When CaMgAg₄Au intermetallic (No. 119) is calculated with DFT-HSE06, the density of states within about 0.4 eV of the Fermi level is 0.331 states/eV per atom and the energy of mixing from CaMgAg5 and CaMgAu5 in the I-4m2 structure is -0.433 meV/atom. We ran DFT-HSE06 on a substitutional Bi impurity at the Mo site in C4 Mo1 N1 Ti4 (No. 166) (substitution level 1/4) and found that its density of states within about 0.4 eV of the Fermi level is 0.255 states/eV per atom. We ran r2SCAN+rVV10 on a substitutional Co impurity at the Al site (site 3 of 3) in FeAl₆ intermetallic (No. 63) (substitution level 1/24) and found that its density of states within about 0.4 eV of the Fermi level is 0.339 states/eV per atom. When neutral In on the Ni site (next to 8 Ni and 4 V) in VNi₆In intermetallic (No. 123) (32-atom simulation cell) is calculated with rVV10, the density of states within about 0.4 eV of the Fermi level is 0.822 states/eV per atom. We ran DFT-r2SCAN on YbCo₂ intermetallic (No. 227) (remark: 4f moments left out) and found that its density of states within about 0.4 eV of the Fermi level is 0.860 states/eV per atom, its spin polarisation near the Fermi level is -72.75 % and its largest spin moment on one atom is 1.622 μB. We ran DFT-PBEsol on Nb substituting for W in WMoPd4 (P4/mmm) (1 in 9) and found that its density of states within about 0.4 eV of the Fermi level is 0.735 states/eV per atom. When a neutral interstitial H atom in ScMnFe₂C (scandium manganese iron carbide) (No. 123) (40-atom simulation cell) is calculated with v2-sregTM, the density of states within about 0.4 eV of the Fermi level is 0.486 states/eV per atom, the net spin moment of the cell is 0.010 μB and the largest spin moment on one atom is 2.027 μB. When a neutral Ga self-interstitial in Hf₅Ga₃ intermetallic (No. 193) (32-atom simulation cell) is calculated with DFT-PBEsol, the density of states within about 0.4 eV of the Fermi level is 0.785 states/eV per atom. We ran DFT-r2SCAN on ordered Ga₀.₅Al₀.₅As₀.₅Sb₀.₅ (No. 25) and found that its density of states within about 0.4 eV of the Fermi level is 0.386 states/eV per atom. When Ba8RhAu2Cu (P2/m) is calculated with DFT-r2SCAN, the density of states within about 0.4 eV of the Fermi level is 0.721 states/eV per atom. We ran r2SCAN+SOC on Sc5InAl2 (I4/mcm) and found that its density of states within about 0.4 eV of the Fermi level is 0.923 states/eV per atom. When neutral Mn on the Co site in MnCo₃Se₄ (manganese cobalt selenide) (No. 215) (32-atom simulation cell) is calculated with DFT-r2SCAN, the density of states within about 0.4 eV of the Fermi level is 0.628 states/eV per atom, the spin polarisation near the Fermi level is -4.02 %, the net spin moment of the cell is 53.4 μB and the largest spin moment on one atom is 4.458 μB.